First-principles data

According to MACE-MPA-0 (machine-learned potential), Y₂H₂SOSe₂ [Pm] has a highest Γ-point phonon frequency of the simulation cell of 3591 cm^-1.

At the PBEsol level, Ga₂InAlP₃As [Cm] shows a highest Γ-point phonon frequency of the simulation cell of 435.4 cm^-1 and an energy of mixing ΔE_mix (reference states: In₂Ga₂P₃As and Al₂Ga₂P₃As, both in space group Fmm2) of -1.701 meV per atom.

At the HSE06 level, Tl₂AlIr₃Mn₃Ta₃ [Imm2] shows a highest Γ-point phonon frequency of the simulation cell of 334.3 cm^-1 and an energy of mixing ΔE_mix (reference states: TaMnIrAl and TaMnIrTl, both in space group F4̄3m) of -0.292 meV per atom.

According to LDA, AlTeAt [P1̄] has a highest Γ-point phonon frequency of the simulation cell of 374.3 cm^-1.

According to PET-OMat-S (machine-learned potential), PdNbTiZr [Cmm2] has a highest Γ-point phonon frequency of the simulation cell of 244.4 cm^-1.

According to MACE-MPA-0 (machine-learned potential), AlYO₃ [P6₃cm] has a highest Γ-point phonon frequency of the simulation cell of 826.6 cm^-1.

At the PBEsol level, CdZn₃SeS₂Te [Cm] shows a highest Γ-point phonon frequency of the simulation cell of 301.4 cm^-1, an energy of mixing ΔE_mix (reference states: Zn₄SeS₂Te and Cd₄SeS₂Te, both in space group Cm) of -14.37 meV per atom and a hole effective mass m_h* harmonically averaged over directions of 0.260 mₑ.

According to r2SCAN, NiCoNbSi₂ [F222] (remark: doubtful) has a highest Γ-point phonon frequency of the simulation cell of 551.3 cm^-1 and an energy of mixing ΔE_mix (reference states: NbNi₂Si₂ and NbCo₂Si₂, both in space group I4/mmm) of 4.943 meV per atom.